Simulation summary

Formula	Symmetry	Theory	Result
triclinic C5H13N3O3	P-1	DFT-HSE06	calculated E_g (direct) 5.72 eV; bandgap calculated with spin–orbit coupling (SOC) 5.69 eV
rhombohedral ScCd2SbO6	R3	r2SCAN shifted to the HSE06 gap	refractive index at 589 nm (E ⊥ c) 2.07; c-axis refractive index at 589 nm 2.02
Zr4RhIr2	R-3m	DFT-r2SCAN	free-carrier plasma frequency 4.57 eV; Fermi-surface rms average of v_F 4.83 ×10⁵ m/s; ρ·λ 12.4 ×10⁻¹⁶ Ω m²; plasma frequency along the direction where it is lowest 4.47 eV; maximum Drude plasma frequency 4.77 eV; resistivity–mean free path product along the best axis 11.0 ×10⁻¹⁶ Ω m²
monoclinic Rh2SbTe3	Pm	DFT-r2SCAN	nearest-neighbour bond length d(Rh–Te) 2.64 angstrom; nearest-neighbour bond length d(Rh–Sb) 2.65 angstrom
C8H8Br2Pt	P21/c	r2SCAN+rVV10	average QTAIM atomic volume of Pt 19.3 Å^3; average QTAIM atomic volume of C 10.2 Å^3; average QTAIM atomic volume of H 6.1 Å^3; average QTAIM atomic volume of Br 36.3 Å^3
triclinic C11H12ClNO4S	P-1	r2SCAN+rVV10	nitrogen electric field gradient (V_zz) -11.4 ×10²¹ V/m²; N quadrupolar asymmetry parameter η_Q 0.10; magnitude of e²qQ/h at the N site 5.66 MHz; highest ν_NQR(N) 4.38 MHz; sulfur electric field gradient (V_zz) 5.24 ×10²¹ V/m²; S quadrupolar asymmetry parameter η_Q 0.41
triclinic C20H11F2NO2	P-1	r2SCAN+rVV10 shifted to the HSE06 gap	589 nm refractive index along an indicatrix axis inclined at 36° to b 1.55; index of refraction at 589 nm for light polarized 48° from the c-axis 2.11; 589 nm refractive index along an indicatrix axis inclined at 54° to b 2.38
orthorhombic ScRhAl2 intermetallic	Cmcm	DFT-r2SCAN	ε_1 at 633 nm -3.7; imaginary relative permittivity (2nk) at 633 nm 15